[r2SCAN] an O vacancy in a stack of monoclinic HfO2(010) between Mo(110) electrodes, 4.0 Å from the electrode's outer plane at interface 1, in the monoclinic HfO2, at a site bonded to 4 Hf, 9.4×10¹³ per cm² (remark: one site in one model; not checked against measurements): defect formation energy at the electrode Fermi level, referenced to O₂ molecules = 6.63 eV, ΔE(O at this site → O interstitial inside the metal electrode), negative if downhill = 5.85 eV, interface segregation energy of O from this site, nearer interface (negative if favourable) = 1.94 eV
[LAK] Mo on Al's site in a stack of amorphous Al2O3 between Mo(110) electrodes with 6.2 more O per nm², 9.5 Å from the electrode's outer plane at interface 2, in the amorphous Al2O3, at a site bonded to 4 O, 8.9×10¹³ per cm² (remark: one site in one model; includes a wider rearrangement of the stack; not checked against measurements): formation energy at the electrode's Fermi level (against bcc Mo and fcc Al) = 5.45 eV
[HSE06] O vacancy in a TiN(001)/monoclinic ZrO₂(010)/TiN(001) stack, 9.8 Å from the electrode's outer plane at interface 1, in the monoclinic ZrO2, at a site bonded to 3 Zr, 9.2×10¹³ per cm² (remark: one site in one model; not checked against measurements): defect formation energy at the electrode Fermi level, referenced to O₂ molecules = 6.30 eV, scavenging energy to move this site's O into the electrode (negative if favourable) (on an inner site of the electrode's N in its middle plane, which is pushed towards the interface or into it) = 7.90 eV, energy to transfer this site's O onto an already vacant N site of the electrode (negative if energetically favourable) = 2.32 eV, interface segregation energy of O from this site, nearer interface (negative if favourable) = 0.96 eV
[LAK] H_i in a supercell of a-HfO₂ between TaN(001) electrode slabs with an added 4.8 O per nm², 1.8 Å from the electrode's outer plane at interface 1, 8.0×10¹³ per cm² (remark: one site in one model; not checked against measurements): defect formation energy at the electrode Fermi level, referenced to H₂ molecules = 0.26 eV